Calculated properties

SevenNet-l3i5 (machine-learned potential) run on LuIn2GaO6 (space group R3, no. 146), N_O center (site 1 of 2), 1 in every 24 substituted finished: energy of substitution = 4.5 eV
PBE+D3(BJ) run on CoSe (space group P4/nmm), sheet, 3 layers finished: calculated band gap Eg = 0.0 eV
r2SCAN run on In3NPAs (space group P3m1) finished: N(E) within ~0.4 eV of EF = 0.084 states/eV per atom
WC run on Ag (space group Fm-3m), Hg substituting for Ag, 1 in 27 (remark: doubtful: it includes the strain energy of another functional's geometry) finished: energy of substitution = -0.4 eV
AM05 run on RuPd2Bi3 (space group R-3c) finished: N(E) within ~0.4 eV of EF = 0.632 states/eV per atom
SCAN run on Rh3Al (space group P63/mmc, no. 194), neutral Al_Rh center, rhodium-rich, 24 atoms/cell (remark: doubtful: it includes the strain energy of another functional's geometry) finished: formation enthalpy = 0.7 eV
MACE-MPA-0 (machine-learned potential) run on CsRbK2Nb4O12 (space group I4/mmm, no. 139) finished: ΔEf = -2.5 eV per atom
PBE run on Al5As2Sb3(100) (space group I-4m2, no. 119), 4.2 Å thick film finished: ionization potential (IP) = 5.0 eV